Calculated properties

OFR2 predicts that Cd at the Ga position in Ba2Pt5Ga4 (space group Fmmm) (1 in 12) has a DOS within ~0.4 eV of E_F of 0.383 states/eV per atom.
DFT (PBEsol) gives Hg at the In position (4-fold site) in MgLa2Zn4In3 (space group C222) (1 in 9) a DOS within ~0.4 eV of E_F of 0.433 states/eV per atom.
DFT (r2SCAN) gives Zn at the Al position (13-fold site) in IrAl2 (space group P31m) (1 in 36) a substitution energy E_sub of 0.84 eV.
DFT (PBEsol) gives CrAl8 (space group I4/mmm) a DOS within ~0.4 eV of E_F of 0.546 states/eV per atom, an electron spin polarization in an energy window around E_F of -5.21 % and a largest on-site spin moment of 2.216 μB.
DFT (r2SCAN) predicts that the (110) face of MnFeGa (space group I4mm) (3.7 Å film) (remark: doubtful) has a specific surface energy of 1.46 J/m².
DFT (r2SCAN) gives the (110) face of NaCl-type RaO (10.0 Å film) a conduction band minimum below the vacuum level of 1.15 eV.
DFT (r2SCAN) gives Se at the Cl position (3-fold site) in Na2Mn3Cl8 (space group R-3m) (1 in 16) a computed widest gap in the density of states around E_F of 1.859 eV and a computed gap between the highest occupied and lowest unoccupied levels of 0.000 eV.
hybrid DFT (HSE06) predicts that ordered PbSe0.75Te0.25 (space group P4/mmm) has a computed widest gap in the density of states around E_F of 0.599 eV and a computed gap between the highest occupied and lowest unoccupied levels of 0.599 eV.
hybrid DFT (HSE06) gives the (100) surface of SnHg3S4 (space group I-42m) (12.0 Å film) (remark: doubtful: it includes the strain energy of another functional's geometry) a specific surface energy of 0.15 J/m².
DFT (r2SCAN) predicts that the (100) surface of Sr2IrNiO6 (space group I4/m) (10.9 Å film) has a largest on-site spin moment of 1.623 μB.
PBEsol+DMFT gives the (100) face of YFe4As2 (space group P4_2/mnm) (7.1 Å film) a largest lasting magnetic moment of any d shell in the paramagnetic regime of 1.925 μB and a maximum short-time (τ = 0) d-shell moment of 2.406 μB.
DFT (r2SCAN) gives a neutral K self-interstitial in K2SrSnBr6 (space group R3) (30-atom cell) a computed widest gap in the density of states around E_F of 2.708 eV and a computed gap between the highest occupied and lowest unoccupied levels of 0.690 eV.
hybrid DFT (HSE06) gives Hf2Si (space group I4/mcm) a DOS within ~0.4 eV of E_F of 0.308 states/eV per atom.
WC gives F at the O position (site 4 of 12) in BaPdI4O12 (space group P1) (8.33% F) a net spin magnetic moment per cell of 1 μB and a largest on-site spin moment of 0.423 μB.
PET-OMat-S (machine-learned potential) predicts that RbCaVI4Cl2 (space group C2) has a G_H of 3.26 GPa, a Young's modulus (Voigt–Reuss–Hill average) of 8.92 GPa, a highest zone-center phonon frequency of the computed cell of 274.8 cm⁻¹, a ΔE_mix vs. P312 RbCaVCl6 and P312 RbCaVI6 of 0.392 meV per atom, a ν_VRH of 0.367 and a polycrystalline longitudinal sound velocity of 2.136 km/s.
r2SCAN+SOC gives As at the Ge position in ordered LaCuGe0.5Sn0.5 (space group P-6m2) (1 in 4) a DOS within ~0.4 eV of E_F of 0.557 states/eV per atom.
hybrid DFT (HSE06) predicts that the (100) face of Mn2CoNi (space group I-4m2) (7.0 Å film) has a net magnetic moment μ of 2.67 μ_B/atom.
vdW-DF3-opt1 predicts that Ta at the W position in WZnAl2 (space group I-4m2) (1 in 9) has a DOS within ~0.4 eV of E_F of 0.226 states/eV per atom.
hybrid DFT (HSE06) predicts that Ca at the La position (11-fold site) in La5Ni5Cu2 (space group C2/m) (1 in 15) has a substitution energy E_sub of 0.60 eV.
DFT (r2SCAN) predicts that Sb at the Os position in RuOsTe4 (space group P2/m) (1 in 4) has a length of lattice vector a of 5.437 angstrom, a length of lattice vector b of 4.117 angstrom, a unit-cell edge length c of 6.578 angstrom, a ⟨d⟩ from the doped site to its 6 NNs of 2.936 angstrom and a per-atom volume change ΔV/V_0 of 5.829 %.
DFT (PBEsol) gives Hf4CoP (space group P4/mcc) a formation enthalpy of -0.67 eV per atom.
hybrid DFT (HSE06) predicts that AgIBr2 (space group C2/m) has a computed lowest direct band-gap energy E_dir of 1.391 eV.
HSE12s predicts that the (11-20) face of NiB4 (space group R-3m) (5.8 Å film) (remark: doubtful: it includes the strain energy of another functional's geometry) has a specific surface energy of 2.57 J/m².
r2SCAN+D3(BJ) gives NbSn2S3Se3 (space group P3m1) a length of lattice vector a of 7.277 angstrom and a unit-cell edge length c of 18.16 angstrom.